PBE+D3(BJ) predicts that C2 Ge1 Si1 in P-6m2, No. 187 (ε_[0001] = -1%, uniaxial) has a CBM effective mass of 0.38 m_e.